Calculated properties

amorphous SiO2 with 4.1 OH per nm², reaction O-H* + HfCp2Me2 → O-Hf(C5H5)Me2* + CpH (HfCp2Me2 = bis(cyclopentadienyl)dimethylhafnium), 1.45 nm² cell by r2SCAN+rVV10 (remark: this method missed its lab check on barriers; one patch of a glass that a learned potential made; the saddle may be that of another motion; the slab has a lower form) → activation barrier (from the adsorbed state) 1.56 eV, transition-state energy (relative to the separated reactants) 0.36 eV
Si(111) surface with Cl termination, reaction H2(g) + Cl* → H* + HCl(g) (exchange with a surface group; the two bonds swap partners) at a surface Si atom, 1.15 nm² simulation cell by HSE06-D3(BJ)//r2SCAN+rVV10 (remark: not checked against measurements; a higher saddle may lie on the way) → activation barrier (from the adsorbed state) 2.28 eV, transition-state energy (relative to the separated reactants) 2.24 eV, reverse barrier (from the adsorbed products) 1.72 eV